1. triclinic Bi₄O₇ in P-1, triclinic, temperature: 300, grain: 20: Boltzmann equation in PET-MAD, on a structure that the potential relaxed and DFT didn't orientationally averaged lattice thermal conductivity κ_lat with grain-boundary scattering (d = 20 nm, T = 300 K, ML potential, BTE) 0.872 W/mK
2. AgGaS2 in I-42d, temperature: 300, grain: 20: Boltzmann equation in PET-MAD, on a structure that the potential relaxed and DFT didn't orientationally averaged lattice thermal conductivity κ_lat with grain-boundary scattering (d = 20 nm, T = 300 K, ML potential, BTE) 0.574 W/mK